First-principles data

RPA, on RPBE's structures predicts that a (1 1 0) slab of chalcopyrite AlCuTe<sub>2</sub> (sites: 2) has a CO adsorption energy (RPA) of -0.45 eV. RPA, on RPBE's structures gives the (110) surface of Ru2BeGe in Fm-3m a CO adsorption energy (RPA) of -1.68 eV. RPA, on RPBE's structures predicts that a (0001) slab of Ti<sub>6</sub>BAs<sub>2</sub> in P-62m has a CO adsorption energy (RPA) of -3.56 eV. RPA, on RPBE's structures gives a (0 0 1) slab of ThNd<sub>2</sub>Si<sub>4</sub> in Immm a CO adsorption energy (RPA) of -0.51 eV.